## TmMg2SbN4 (P2/c)
r2SCAN+rVV10 results
remark: 4f levels left out
calculated bandgap energy: 2.5 eV

## O6Pa2Pr(01-12) surface (P-3m1, #164)
r²SCAN results
workfunction: 2.8 eV

## AlGeMgO6Y (C2, #5)
r²SCAN results
mean atomic volume: 12 Å³ per atom

## Cs7SbTe2(0 0 1) surface (P2_1/m, #11)
r2SCAN+rVV10 results
ionisation energy I at the semilocal level: 1.53 eV
EA (semi-local DFT): 0.84 eV

## Al2Be2GeNiO8(1 2 1) surface (P2_1/c, #14)
r2SCAN+U results
surface energy: 1.9 J/m^2

## GeK3Te3 (C2/c, #15)
DD-r2SCANH with spin-orbit coupling results
DD-r2SCANH minimum direct gap minus fundamental gap: 0.02 eV

## BaCs7Pd12S16 (Cm, #8)
r²SCAN results
enthalpy of formation: -0.9 eV/atom

## Be4Cu4NiTl(0 0 1) surface (P4/nmm, #129)
r²SCAN results
workfunction: 4.0 eV

## Li2Ni2(SO4)3 (C2/c)
r2SCAN+U results
max. atomic moment: 1.74 μ_B
volume magnetization μ0M: 0.00 T
energy of the lowest non-ferromagnetic order relative to the ferromagnetic state: -5 meV per magnetic atom

## K2BeH4 (Pnma)
r²SCAN results
crystallographic density Dx: 1.51 g/cm3
decomposition energy ΔEd (compound minus competing phases): -38 meV per atom
cohesion energy: 2.50 eV/atom

## CsNb4Sb4Si4 (Cmmm, #65)
r2SCAN+rVV10 results
magnetic moment per atom: 0.0 μB/atom

## Al3As3GaGe2Sb (R3m, #160)
r²SCAN results
enthalpy of formation: -0.3 eV/atom

## NiP (P63/mmc), (20-23) surface, no spin
r²SCAN results
surface energy: 1.1 J/m^2

## Ba2Cu2HfS5 (C2/m, #12)
r²SCAN results
enthalpy of formation: -1.7 eV/atom

## Cl2MnS2Sn2 (C2/m, #12)
r2SCAN+rVV10 results
max. atomic moment: 4.30 μ_B
volume magnetization μ0M: 0.00 T
energy of the lowest non-ferromagnetic order relative to the ferromagnetic state: -13 meV per magnetic atom

## Ba2O6SbSc (Fm-3m, #225)
r²SCAN results
remark: without LO-TO splitting
highest-frequency Γ mode without LO–TO splitting: 748 cm⁻¹

## Si3S5 (P-1)
r2SCAN+rVV10 results
mean atomic volume: 25 Å³ per atom

## DyRuSi2 (Cmcm)
r²SCAN results
mean atomic volume: 18 Å³ per atom

## N8Sc4WZr3 (R-3m, #166)
r²SCAN results
shear modulus G: 172 GPa
Young's modulus of elasticity: 420 GPa

## Hf4MoGe3 (I4/mcm), (411) surface
r²SCAN results
workfunction: 3.9 eV

## Co4Mn3V (Im-3m, #229)
r²SCAN results
signed spin polarisation of the current (majority +, minority −): 70 %
minimum plasma frequency over all directions: 3.26 eV
maximum directional plasma frequency ωp,max: 3.26 eV
ρλ product: 20.8 10⁻¹⁶ Ω m²
best-axis resistivity scaling figure of merit ρ0 × λ: 20.8 10⁻¹⁶ Ω m²
ρ × λ (worst-case axis): 20.8 10⁻¹⁶ Ω m²

## SrZn12 (Fm-3c, #226)
r²SCAN results
mean atomic volume: 16 Å³ per atom

## plutonyl sulfate (PuO2(SO4)) (P-1, #2)
r2SCAN+rVV10 results
compression modulus: 36 GPa

## Ag15CuTa15NbO48 (R3)
r2SCANh results
magnetic moment per atom: 0.0 μB/atom